Simulation summary

orthorhombic CaMgAg (Pnma)
functional: r2SCAN meta-GGA
V/N: 24.8 Å3/atom

cubic Ba2TiIrO6 (Fm-3m)
functional: r2SCAN meta-GGA
remark: metallic, and in good metals electrons carry most of the heat
B/G: 1.90
longitudinal sound velocity v_L: 6.34 km s⁻¹
v_t: 3.53 km s⁻¹
mean sound velocity v_m: 3.93 km s⁻¹
T_D: 500 K
glass limit of κ_lat: 1.4 W/m·K

rhombohedral La2Co2Si (R-3m)
functional: r²SCAN+rVV10
net magnetic moment μ: 0.00 Bohr magnetons per atom

monoclinic Rb2C6O4Br2·2H2O (P2_1/c)
functional: HSE06 hybrid DFT
calculated min. direct gap: 2.34 eV
calculated energy gap including spin-orbit interaction: 2.30 eV

PbFCl-type ZrOS
functional: r²SCAN + SOC
magnitude of the valence-band spin splitting: 0.00 meV
VB spin-splitting coefficient α: 0.00 eV Å
spin-orbit-induced spin splitting in the conduction band: 0.00 meV
spin-splitting coefficient α for conduction electrons: 0.00 eV Å

RhGa2Al (Cmcm)
functional: r2SCAN meta-GGA
L* (CIELAB colour): 77
CIELAB a* (+ red, − green): -2
CIE b*: 2
chroma in the CIE L*a*b* colour space: 3

monoclinic C15H17CuN5O (P2_1)
functional: r²SCAN+rVV10 shifted to the HSE06 gap
direct absorption onset at α = 1 μm⁻¹: 2.92 eV
calculated offset of the absorption onset above the band gap: 0.09 eV
direct absorption onset at α = 10 μm⁻¹: 3.55 eV
direct absorption coefficient at 589 nm: 0.00 per μm
maximum theoretical PV efficiency for a 0.5-micrometer-thick absorber (direct absorption only): 5.3 %

cubic Sc2OsPt (Fm-3m)
functional: r2SCAN meta-GGA
Sc–Os nearest-neighbor distance: 2.80 Å
Sc–Pt nearest-neighbor distance: 2.80 Å

rhombohedral Sc8AsP3Se4 (R-3m)
functional: r2SCAN meta-GGA
E_f: -1.83 eV atom⁻¹

Ce2Mg17Ru4 (I-42m)
functional: r2SCAN meta-GGA
E_f: -0.20 eV atom⁻¹

orthorhombic CaPt5Si2 (Immm)
functional: r2SCAN meta-GGA
shear modulus G: 73.8 GPa
Young's modulus E: 194 GPa
Poisson ratio (ν): 0.32
ρ: 13.4 g cm⁻³
incompressibility K: 172 GPa
Ranganathan–Ostoja-Starzewski anisotropy index: 0.54

orthorhombic Sc2Co3Ge5 (Cmc2_1)
functional: r2SCAN meta-GGA
calculated bandgap energy: 0.00 eV